Simulation summary

| crystal | symmetry | case | method | remark | result |
|---|---|---|---|---|---|
| LiSbSe2 | - | isolated sheet, +1% biaxial strain in its plane | PBEsol | - | energy relative to the unstrained cell 1.816 meV/atom; mean in-plane stress, positive in tension 1.501 N/m |
| SnSSe | No. 164 | - | PBE+D3(BJ) | doubtful | static dielectric constant 18.4 |
| AsSbSeTe2 | - | isolated sheet | LDA | - | computed smallest direct gap 0.657 eV |
| Ti2N2O | Cmc21 | +1.5% uniaxial strain along [100], other dimensions held | PBEsol | doubtful: the k-points may have missed a band edge, or a crossing of bands | mean electron effective mass 0.95 electron masses |
| SnCs4O4 | No. 15 | - | PBE | doubtful | hole mass (harmonic mean over directions) 3.323 m_e |
| Cu3Ni4Co3 | No. 156 | +1% biaxial strain in the (0001) plane | r2SCAN | - | lattice constant a 2.500 Å; lattice constant c 20.30 Å; density 9.101 g/cm³; mean distance to the nearest neighbour 2.466 Å; shortest distance from Ni to its first shell of neighbours 2.448 Å; longest distance from Ni to its first shell of neighbours 2.529 Å |
| ZrSi2NbN4 | No. 65 | - | PET-MAD-S 1.6 (machine-learned potential) | - | volume 10.7 Å³ per atom |
| Ce2ZrO6 | Immm | - | PBE | doubtful | hole mass (harmonic mean over directions) 1.571 m_e |
| Hf3ZrO8 | P-4m2 | +2.4% biaxial strain in the (001) plane | PBE | - | mean electron effective mass 0.96 electron masses |
| NiCo2S4 | C2/m | - | PBE | - | formation energy -0.37 eV per atom |
| Pb3F5I | Cmc21 | +1.2% shear strain between [010] and [100] | SevenNet-l3i5 (machine-learned potential) | doubtful: it relaxed to a cell whose proportions differ from the given one's by over 8% | energy relative to the unstrained cell 0.116 meV/atom; shear stress 0.136 GPa |
| NbTi3HfN5 | No. 160 | - | r2SCAN | doubtful: it includes the strain energy of another functional's geometry | formation energy -1.81 eV per atom |
| Ga2NAs | Cm | - | vdW-DF-cx | - | density of states within about 0.4 eV of the Fermi level 0.085 states/eV per atom |
| Nb2CaBaO6 | No. 123 | +1.5% uniaxial strain along [100] | AM05 | - | density of states within about 0.2 eV of the Fermi level 0.241 states/eV per atom |
| MgReSbBi | No. 139 | - | PBEsol | - | formation energy 0.38 eV per atom |
| ZrS2 | - | isolated sheet, +1% biaxial strain in its plane | GFN1-xTB (tight binding) | - | energy relative to the unstrained cell 1.656 meV/atom; mean in-plane stress, positive in tension 0.629 N/m |